Computed values

1. V2RhC (space group P63/mmc), (11-20)-oriented surface, slab thickness = 5.7 Å: DFT-HSE06 work function 4.1 eV
2. VIr8Ni2 (space group C2/m), (100) surface, 13.0 Å film: DFT-r2SCAN work function 4.8 eV
3. YCoAl2, (001) surface slab, film thickness ~14 Å: DFT (LDA) work function 3.9 eV
4. Au3Ag (space group P-6m2), (11-20)-oriented surface, slab thickness = 4.3 Å: DFT (LDA) (remark: doubtful) work function 5.4 eV